Computed values

Compound & System & Theory & Remark & Result \\
\hline
amorphous InGaZnO4 with a low mass density of 5.53 g cm⁻³ & O atom (bonded to 1 Ga and 2 Zn; 3.20 Å from the defect) at an O vacancy (charge 0; the missing O was bonded to 2 Ga and 2 Zn; nearest metals Ga at 1.2 Å, Zn at 1.8 Å, Zn at 1.9 Å, Ga at 2.6 Å and Ga at 2.9 Å) & r2SCAN & such values missed their lab check; a learned potential made the glass & quadrupole coupling C_Q of ¹⁷O 4.82 MHz; field-gradient asymmetry η 0.89 \\
amorphous In-Ga-Zn oxide (In:Ga:Zn = 2:1:1) & O atom (bonded to 3 In and 1 Zn at 1.95 to 2.24 Å), defect-free, quenched sample 6 & r2SCAN & such values missed their lab check; a learned potential made the glass & quadrupole coupling C_Q of ¹⁷O -1.85 MHz; field-gradient asymmetry η 0.47 \\
a-Ga2O3 & O atom (bonded to 3 Ga at 1.83 to 1.92 Å), defect-free, quenched sample 1 & r2SCAN & such values missed their lab check; a learned potential made the glass & quadrupole coupling C_Q of ¹⁷O 5.48 MHz; field-gradient asymmetry η 0.45 \\
a-InGaO (In:Ga = 1:1) & O atom (bonded to 1 In and 2 Ga; 3.14 Å from the defect) at an O vacancy (charge 0; the missing O was bonded to 2 In and 1 Ga; nearest metals In at 1.8 Å, In at 2.3 Å, Ga at 3.0 Å, Ga at 3.1 Å and Ga at 3.3 Å) & HSE06 on r2SCAN geometries & such values missed their lab check; a learned potential made the glass & quadrupole coupling C_Q of ¹⁷O 5.66 MHz \\
a-InGaO (In:Ga = 1:2) & O atom (bonded to 1 In and 2 Ga; 2.29 Å from the defect) at an O vacancy (charge 0; the missing O was bonded to 1 In and 3 Ga; nearest metals In at 1.8 Å, Ga at 1.9 Å, Ga at 2.3 Å, Ga at 2.3 Å and Ga at 3.2 Å) & LAK on r2SCAN geometries & such values missed their lab check; a learned potential made the glass & quadrupole coupling C_Q of ¹⁷O -3.52 MHz \\
amorphous In-Ga-Zn-O (In:Ga:Zn = 5:1:3) & O atom (bonded to 3 In at 2.11 to 2.14 Å), defect-free, quenched sample 2 & r2SCAN & such values missed their lab check; a learned potential made the glass & quadrupole coupling C_Q of ¹⁷O 4.67 MHz; field-gradient asymmetry η 0.15 \\
a-InZnO (In:Zn = 5:1) & O atom (bonded to 3 In and 1 Zn at 2.08 to 2.20 Å), defect-free, quenched sample 2 & HSE06 on r2SCAN geometries & such values missed their lab check; a learned potential made the glass & quadrupole coupling C_Q of ¹⁷O 5.42 MHz \\
a-In2O3 & O atom (bonded to 3 In at 2.08 to 2.19 Å), defect-free, quenched sample 3 & LAK on r2SCAN geometries & such values missed their lab check; a learned potential made the glass & quadrupole coupling C_Q of ¹⁷O 3.94 MHz \\
a-GaZnO (Ga:Zn = 5:1) & O atom (bonded to 3 Ga; 3.29 Å from the defect) at an O vacancy holding one H (charge -1; as H on metal; the missing O was bonded to 2 Ga and 2 Zn; nearest metals Ga at 1.4 Å, Ga at 1.7 Å, Ga at 2.1 Å, Ga at 3.0 Å and Ga at 3.6 Å) & LAK on r2SCAN geometries & such values missed their lab check; a learned potential made the glass; metals trap two of the electrons, and in HSE06 such forms are almost never as stable as charge +1 & quadrupole coupling C_Q of ¹⁷O 5.03 MHz \\
amorphous In-Ga-Zn-O (In:Ga:Zn = 3:1:2) & O atom (bonded to 2 In and 2 Zn; to 1 In and 3 Zn without the defect; 3.42 Å from the defect) at interstitial H (charge +1; as a hydroxyl; nearest metals Zn at 2.5 Å, Ga at 2.5 Å, In at 2.6 Å, In at 2.8 Å and In at 2.9 Å) & LAK on r2SCAN geometries & such values missed their lab check; a learned potential made the glass; the sign means little, as η is near 1 & quadrupole coupling C_Q of ¹⁷O 1.70 MHz \\
a-GaZnO (Ga:Zn = 1:5) & O atom (bonded to 2 Ga and 1 Zn; 3.55 Å from the defect) at an O vacancy (charge +2; the missing O was bonded to 1 Ga and 2 Zn; nearest metals Zn at 2.3 Å, Zn at 2.6 Å, Zn at 2.7 Å, Zn at 2.7 Å and Ga at 3.1 Å) & r2SCAN & such values missed their lab check; a learned potential made the glass; includes a lasting rearrangement of the glass & quadrupole coupling C_Q of ¹⁷O 5.32 MHz; field-gradient asymmetry η 0.42 \\
amorphous In-Ga-Zn oxide (In:Ga:Zn = 1:1:2) & O atom (bonded to 1 In, 1 Ga and 2 Zn; 2.68 Å from the defect) at an O vacancy (charge 0; the missing O was bonded to 2 In and 2 Zn; nearest metals Zn at 1.7 Å, In at 2.0 Å, In at 2.1 Å, Zn at 2.4 Å and In at 3.2 Å) & LAK on r2SCAN geometries & such values missed their lab check; a learned potential made the glass & quadrupole coupling C_Q of ¹⁷O -3.26 MHz \\
a-InZnO (In:Zn = 1:1) & O atom (bonded to 2 In and 2 Zn; 3.78 Å from the defect) at an O vacancy (charge +2; the missing O was bonded to 1 In and 3 Zn; nearest metals Zn at 2.0 Å, Zn at 2.2 Å, Zn at 2.5 Å, In at 2.6 Å and Zn at 3.4 Å) & r2SCAN & such values missed their lab check; a learned potential made the glass & quadrupole coupling C_Q of ¹⁷O -0.88 MHz; field-gradient asymmetry η 0.77 \\
amorphous In-Ga-Zn-O (In:Ga:Zn = 1:3:2) & O atom (bonded to 1 In, 2 Ga and 1 Zn at 1.87 to 2.46 Å), defect-free, quenched sample 7 & r2SCAN & such values missed their lab check; a learned potential made the glass & quadrupole coupling C_Q of ¹⁷O -2.23 MHz; field-gradient asymmetry η 0.83 \\
amorphous In-Ga-Zn oxide (In:Ga:Zn = 10:1:1) & O atom (bonded to 4 In; to 3 In without the defect; 3.52 Å from the defect) at an O vacancy (charge 0; the missing O was bonded to 3 In; nearest metals In at 1.7 Å, In at 2.1 Å, In at 2.1 Å, In at 3.1 Å and In at 3.6 Å) & LAK on r2SCAN geometries & such values missed their lab check; a learned potential made the glass & quadrupole coupling C_Q of ¹⁷O 3.07 MHz \\
amorphous In-Ga-Zn oxide (In:Ga:Zn = 5:1:6) & O atom (bonded to 4 In; 3.90 Å from the defect) at interstitial H (charge -1; as a hydroxyl; nearest metals In at 2.6 Å, In at 2.7 Å, In at 2.7 Å, Zn at 2.8 Å and Ga at 2.9 Å) & LAK on r2SCAN geometries & such values missed their lab check; a learned potential made the glass; metals trap two of the electrons, and in HSE06 such forms are almost never as stable as charge +1; includes a lasting rearrangement of the glass & quadrupole coupling C_Q of ¹⁷O -1.65 MHz \\